Simulation summary

[OFR2] GaZnZr4 [I422, No. 97], Al atom occupying a Ga lattice site, substituted fraction x = 1/4 (remark: doubtful: it includes the strain energy of another functional's geometry): substitution energy = 0.43 eV
[r2SCAN+rVV10] CuPd3Se6 [R3, No. 146], Ni atom occupying a Pd lattice site (site 1 of 3), substituted fraction x = 1/12: substitution energy = 0.03 eV